Within PBEsol, the V-Sn compound VSn$_3$ (I4/mmm, #139) is found to have a magnetic moment of 0.71 μB/atom.

the Ti-Ir-Mg-Al compound TiIrMgAl (F$\bar{4}$3m, #216) was studied in r²SCAN (remark: without LO-TO splitting), where its highest optical phonon frequency at Γ equals 372 cm⁻¹.